Computed values

| Formula | Case | Theory | Remark | Frozen-geometry removal energy E$_{rem}$ of neutral F [eV] |
|---|---|---|---|---|
| H-terminated Si(111) (initially one H per surface Si) with 0.9 H atoms per nm² replaced by F | recoil ejection of F from the surface, kick along the outward normal to the F atom, which has 1 F-Si bond to the surface and is outermost, 1.15 nm² cell at 0 K | RPBE on r2SCAN geometries | the same calculation in r2SCAN missed its lab check on differences between elements' cohesive energies | 5.60 |